Calculated properties

At the GGA-PBEsol level, a (111) slab of Ta3Cu in #221 (9.3 Å thick film) shows a surface energy per unit area of 2.53 J m⁻².
At the GGA-PBE level, a (100) slab of Pt2InAs in #31 (5.5 Å thick film) (remark: doubtful: it includes the strain energy of another functional's geometry) shows a surface energy per unit area of 1.06 J m⁻².
According to r²SCAN, a (010) slab of Ta2W2Mo in #8 (9.0 Å thick film) has a surface energy per unit area of 3.08 J m⁻².
At the GGA-PBEsol level, a (101) slab of Fe2B (diiron boride) in #140 (4.8 Å thick film) shows a surface energy per unit area of 3.12 J m⁻².
According to SevenNet-l3i5 (machine-learned potential), a (11-20) slab of TiTaC2 in #166 (9.3 Å thick film) has a surface energy per unit area of 2.99 J m⁻².
According to GGA-PBE, the (100) surface of Zr4CAs4 in I4/mmm (4.6 Å film) (remark: doubtful: it includes the strain energy of another functional's geometry) has a surface energy per unit area of 0.55 J m⁻².
According to revPBE+D3(BJ), the (10-10) surface of wurtzite GaAs in P63mc (6.9 Å film) (remark: doubtful: it includes the strain energy of another functional's geometry) has a surface energy per unit area of 0.83 J m⁻². In experiments on GaAs (zinc-blende, F-43m), the surface energy is 0.86 J/m² ((110) face).
According to rigid-ion Morse (force field), a (010) slab of ordered Mg0.5Zn0.5O in #12 (7.5 Å thick film) has a surface energy per unit area of 1.98 J m⁻².
At the GGA-PBE level, a (11-20) slab of CoFe in #187 (3.7 Å thick film) (remark: not the ground state) shows a surface energy per unit area of 2.12 J m⁻².
At the RPBE level, a (010) slab of marcasite iron ditelluride (12.3 Å thick film) (remark: doubtful: it includes the strain energy of another functional's geometry) shows a surface energy per unit area of 0.82 J m⁻².
According to SCAN, a (11-20) slab of Sn2CGe in #156 (7.9 Å thick film) (remark: doubtful: it includes the strain energy of another functional's geometry) has a surface energy per unit area of 0.49 J m⁻².
According to r²SCAN, a (001) slab of Zr2TaC2N in #139 (6.8 Å thick film) has a surface energy per unit area of 1.73 J m⁻².